DFT results

transition-state theory on rev-vdW-DF2//r2SCAN+rVV10 run on clean, unfunctionalized surface of amorphous HfO₂, tetrakis(tert-butoxo)hafnium adsorbed, 1.19 nm² periodic slab model (remark: this method missed its lab check on desorption; crowded by its periodic images; one patch of a glass that a learned potential made) finished: Arrhenius activation energy of molecular desorption at 250 °C = 2.86 eV, log10[k_des,mol (s⁻¹)] at 150 °C = -10.3, log10[k_des,mol (s⁻¹)] at 250 °C = -3.7, log10[k_des,mol (s⁻¹)] at 350 °C = 0.7, log10[k_des,mol (s⁻¹)] at 450 °C = 3.9